With HSE06, we obtain for neutral Rh_Au in AuRhMg2 in Fm-3m (32-atom simulation cell) a DOS within ~0.4 eV of EF of 0.254 states/eV per atom.

With HISS, we obtain for TiZr3Hf3N7 in I4mm a DOS within ~0.4 eV of EF of 0.277 states/eV per atom.